TiSnTaSe6 (P3m1, #156), substitutional P on the Se site (P_Se) (site 6 of 6), sublattice concentration 1/24 | r2SCAN+D3(BJ) | unit-cell parameter a: 3.626 Å | unit-cell parameter c: 18.43 Å | doped-site bond distance d_avg, averaged over the 3 nearest neighbours: 2.449 Å | volume change per atom: -0.337 %
Y6ZnTe3S2 (C2/m, #12), substitutional I on the Te site (I_Te) (site 1 of 2), sublattice concentration 1/9 | DFT (r2SCAN) | unit-cell parameter a: 7.146 Å | unit-cell parameter b: 12.35 Å | unit-cell parameter c: 7.457 Å | doped-site bond distance d_avg, averaged over the 6 nearest neighbours: 3.206 Å | volume change per atom: 0.221 %
Zr6SiSb2 (P31m, #157) | DFT (r2SCAN) | unit-cell parameter a: 7.566 Å | unit-cell parameter c: 3.945 Å
Cu2HgGeS3Se (Cm), Cd substituting for Hg, 1 in 4 | DFT (r2SCAN) | unit-cell parameter a: 7.890 Å | unit-cell parameter b: 7.873 Å | unit-cell parameter c: 6.590 Å | doped-site bond distance d_avg, averaged over the 4 nearest neighbours: 2.577 Å | volume change per atom: -0.142 %
Co2Pt2Cu3 (R3m, #160), substitutional Ni on the Pt site (Ni_Pt) (next to 3 Co, 3 Cu and 6 Pt), 12.5% Ni-doped | DFT (r2SCAN) | unit-cell parameter a: 2.622 Å | unit-cell parameter c: 44.43 Å | doped-site bond distance d_avg, averaged over the 12 nearest neighbours: 2.610 Å | volume change per atom: -1.690 %
MnPdNi2 (P4/mmm, #123) | DFT (PBEsol) | unit-cell parameter a: 3.642 Å | unit-cell parameter c: 3.619 Å
Ba7Al13 (P-3m1, #164), substitutional Sr on the Ba site (Sr_Ba) (site 2 of 4), sublattice concentration 1/14 | DFT (PBEsol) | unit-cell parameter a: 5.942 Å | unit-cell parameter c: 16.95 Å | doped-site bond distance d_avg, averaged over the 16 nearest neighbours: 3.500 Å | volume change per atom: -0.565 %
V2Ru5Ir (Amm2) | DFT (r2SCAN) | unit-cell parameter a: 4.241 Å | unit-cell parameter b: 5.417 Å | unit-cell parameter c: 9.392 Å